Calculated properties

With DFT (r2SCAN), we obtain for Hf2FePd9 [P4/mmm] a shortest Fe–Pd bond length of 2.75 angstrom, a shortest Pd–Pd bond length of 2.75 angstrom and a shortest Hf–Pd bond length of 2.77 angstrom.
With DFT (r2SCAN), we obtain for CuSn4 [P4/mmm] a shortest Cu–Sn bond length of 2.77 angstrom.
With r2SCAN+rVV10, we obtain for CuHgSBr [Pmma] a shortest Cu–S bond length of 2.23 angstrom, a shortest Hg–S bond length of 2.39 angstrom and a shortest Cu–Br bond length of 2.43 angstrom.
Calculations on SrMgSi2O6 [C2/c] with DFT (r2SCAN) yield a shortest Si–O bond length of 1.60 angstrom, a shortest Mg–O bond length of 1.92 angstrom and a shortest Sr–O bond length of 2.43 angstrom.